silylation channel of the gas-phase ZnCl2 + SiH4 reaction leading to Zn(SiH3)Cl + HCl | transition-state theory with Eckart tunneling on PBE0-D3(BJ)//ωB97X-D3(BJ) (remark: not checked against measurements) | log10 of the high-pressure-limit rate constant (cm³ molecule⁻¹ s⁻¹) at 100 °C -30.0 | log10 of the high-pressure-limit rate constant (cm³ molecule⁻¹ s⁻¹) at 200 °C -26.1 | log10 of the high-pressure-limit rate constant (cm³ molecule⁻¹ s⁻¹) at 300 °C -23.5 | log10 of the high-pressure-limit rate constant (cm³ molecule⁻¹ s⁻¹) at 400 °C -21.6
beta-MoSi2 (P6_222), I_Si defect, Δμi = 0 for all elements, relative to the elemental phases | r2SCAN with HSE06 band edges (remark: an unsure finite-size correction; not checked against measurements) | E_form (EF at midgap) 7.47 eV | defect charge state q (EF at midgap) 3 e